DFT results

Sr3PdGa10O20 (No. 12) was studied in r2SCAN, where its elastic tensor component C46 equals 1.7 GPa.
RbAuH4 (No. 15) was studied in r2SCAN, where its elastic tensor component C44 equals 7.6 GPa, its elastic tensor component C55 equals 6.7 GPa, its elastic tensor component C66 equals 6.7 GPa, its elastic tensor component C15 equals -2.2 GPa, its elastic tensor component C25 equals 2.0 GPa and its elastic tensor component C35 equals 0.2 GPa.
Within r2SCAN+rVV10, C14H28N2O4 (No. 2) is found to have an elastic tensor component C44 of 5.1 GPa, an elastic tensor component C55 of 5.7 GPa, an elastic tensor component C66 of 7.8 GPa, an elastic tensor component C14 of 2.0 GPa, an elastic tensor component C15 of -0.4 GPa and an elastic tensor component C16 of -3.8 GPa.
AgTiO(PO4) (No. 15) was studied in r2SCAN, where its elastic tensor component C46 equals 12.0 GPa.
Within r2SCAN, mullite-type Bi2Al4O9 is found to have an elastic tensor component C44 of 89.1 GPa, an elastic tensor component C55 of 64.3 GPa and an elastic tensor component C66 of 105 GPa.
MoO3-II was studied in r2SCAN+rVV10, where its elastic tensor component C46 equals 2.3 GPa.
Within r2SCAN, Ba2AgSi3 (Fddd) is found to have an elastic tensor component C11 of 125 GPa, an elastic tensor component C12 of 27.7 GPa, an elastic tensor component C13 of 26.3 GPa, an elastic tensor component C22 of 125 GPa, an elastic tensor component C23 of 26.1 GPa and an elastic tensor component C33 of 90.2 GPa.
WMnAl (No. 107) was studied in r2SCAN, where its elastic tensor component C11 equals 336 GPa, its elastic tensor component C12 equals 72.3 GPa, its elastic tensor component C13 equals 128 GPa, its elastic tensor component C33 equals 278 GPa, its elastic tensor component C44 equals 133 GPa and its elastic tensor component C66 equals 151 GPa.
Within r2SCAN, Ca3Pt2Ge3 (No. 63) is found to have an elastic tensor component C11 of 148 GPa, an elastic tensor component C12 of 50.8 GPa, an elastic tensor component C13 of 55.1 GPa, an elastic tensor component C22 of 109 GPa, an elastic tensor component C23 of 47.3 GPa and an elastic tensor component C33 of 128 GPa.
YCu4Co3O12 (No. 204) was studied in r2SCAN+U, where its elastic tensor component C11 equals 352 GPa, its elastic tensor component C12 equals 139 GPa and its elastic tensor component C44 equals 80.6 GPa.
Ca2ZnRhO6 (No. 12) was studied in r2SCAN, where its elastic tensor component C11 equals 231 GPa, its elastic tensor component C12 equals 93.2 GPa, its elastic tensor component C13 equals 126 GPa, its elastic tensor component C22 equals 231 GPa, its elastic tensor component C23 equals 108 GPa and its elastic tensor component C33 equals 247 GPa.
Ca2B5O9Br (Pnn2) was studied in r2SCAN, where its elastic tensor component C44 equals 62.4 GPa, its elastic tensor component C55 equals 53.3 GPa and its elastic tensor component C66 equals 24.1 GPa.
BeS (No. 186) was studied in r2SCAN, where its elastic tensor component C11 equals 197 GPa, its elastic tensor component C12 equals 56.2 GPa, its elastic tensor component C13 equals 39.0 GPa, its elastic tensor component C33 equals 215 GPa and its elastic tensor component C44 equals 62.2 GPa.
Within r2SCAN+U, MnV5O12 (No. 5) is found to have an elastic tensor component C44 of 26.8 GPa, an elastic tensor component C55 of 33.1 GPa, an elastic tensor component C66 of 50.5 GPa, an elastic tensor component C15 of -0.5 GPa, an elastic tensor component C25 of -6.2 GPa and an elastic tensor component C35 of 1.1 GPa.
C8H6Br2Cu2N4 (No. 14) was studied in r2SCAN+rVV10, where its elastic tensor component C46 equals -5.4 GPa.
Within r2SCAN, AgTa(PO4)2 (No. 12) (remark: elastically unstable) is found to have an elastic tensor component C46 of 23.6 GPa.
Within r2SCAN, Pr2US5 (No. 62) is found to have an elastic tensor component C44 of 44.7 GPa, an elastic tensor component C55 of 38.1 GPa and an elastic tensor component C66 of 42.5 GPa.
C12H15ClN2O2S (No. 2) was studied in r2SCAN+rVV10, where its elastic tensor component C24 equals 1.6 GPa, its elastic tensor component C25 equals 3.0 GPa, its elastic tensor component C26 equals 0.4 GPa, its elastic tensor component C34 equals -5.5 GPa, its elastic tensor component C35 equals 5.4 GPa and its elastic tensor component C36 equals -3.6 GPa.
Y2IrGeSi (No. 12) was studied in r2SCAN, where its elastic tensor component C46 equals -1.2 GPa.
Ca6Co3RhO12 (No. 2) was studied in r2SCAN+U, where its elastic tensor component C44 equals 74.3 GPa, its elastic tensor component C55 equals 74.6 GPa, its elastic tensor component C66 equals 69.7 GPa, its elastic tensor component C14 equals 2.9 GPa, its elastic tensor component C15 equals 5.8 GPa and its elastic tensor component C16 equals 10.8 GPa.
Within r2SCAN, Y3Cu6Sn5 (No. 71) is found to have an elastic tensor component C44 of 60.9 GPa, an elastic tensor component C55 of 62.9 GPa and an elastic tensor component C66 of 51.3 GPa.
La5Co2Al3 (No. 63) was studied in r2SCAN (remark: elastically unstable), where its elastic tensor component C44 equals 27.2 GPa, its elastic tensor component C55 equals 19.5 GPa and its elastic tensor component C66 equals -18.8 GPa.
C16H24Br2O8 (No. 2) was studied in r2SCAN+rVV10, where its elastic tensor component C45 equals 1.0 GPa, its elastic tensor component C46 equals -2.8 GPa and its elastic tensor component C56 equals -1.7 GPa.
Fe5RuAl6 (P2/m) was studied in r2SCAN, where its elastic tensor component C46 equals 23.3 GPa.
Zr4FeN2 (No. 63) was studied in r2SCAN, where its elastic tensor component C11 equals 316 GPa, its elastic tensor component C12 equals 103 GPa, its elastic tensor component C13 equals 92.8 GPa, its elastic tensor component C22 equals 314 GPa, its elastic tensor component C23 equals 114 GPa and its elastic tensor component C33 equals 319 GPa.
Within r2SCAN+rVV10, C16H22La2O14P4 (No. 2) is found to have an elastic tensor component C24 of -4.4 GPa, an elastic tensor component C25 of 0.5 GPa, an elastic tensor component C26 of -8.7 GPa, an elastic tensor component C34 of -10.1 GPa, an elastic tensor component C35 of -11.3 GPa and an elastic tensor component C36 of -2.7 GPa.
Sc2Pt4GaSn (No. 38) was studied in r2SCAN, where its elastic tensor component C44 equals 60.1 GPa, its elastic tensor component C55 equals 70.7 GPa and its elastic tensor component C66 equals 49.7 GPa.
Within r2SCAN, MnPt5Si (P4/mmm) is found to have an elastic tensor component C11 of 317 GPa, an elastic tensor component C12 of 203 GPa, an elastic tensor component C13 of 166 GPa, an elastic tensor component C33 of 307 GPa, an elastic tensor component C44 of 87.1 GPa and an elastic tensor component C66 of 132 GPa.
BaN4 (No. 2) was studied in r2SCAN, where its elastic tensor component C11 equals 72.0 GPa, its elastic tensor component C12 equals 20.7 GPa, its elastic tensor component C13 equals 42.8 GPa, its elastic tensor component C22 equals 59.7 GPa, its elastic tensor component C23 equals 29.4 GPa and its elastic tensor component C33 equals 68.7 GPa.
FePdPtCu (No. 119) was studied in r2SCAN, where its elastic tensor component C11 equals 275 GPa, its elastic tensor component C12 equals 148 GPa, its elastic tensor component C13 equals 180 GPa, its elastic tensor component C33 equals 244 GPa, its elastic tensor component C44 equals 112 GPa and its elastic tensor component C66 equals 103 GPa.
Within r2SCAN, CaNbSbO6 (P-31c) is found to have an elastic tensor component C11 of 248 GPa, an elastic tensor component C12 of 126 GPa, an elastic tensor component C13 of 57.7 GPa, an elastic tensor component C33 of 108 GPa, an elastic tensor component C44 of 43.4 GPa and an elastic tensor component C15 of 12.1 GPa.
Within r2SCAN+U, YFeF6 (No. 148) is found to have an elastic tensor component C11 of 33.3 GPa, an elastic tensor component C12 of -22.2 GPa, an elastic tensor component C13 of 9.8 GPa, an elastic tensor component C33 of 55.8 GPa, an elastic tensor component C44 of 32.1 GPa and an elastic tensor component C14 of -16.7 GPa.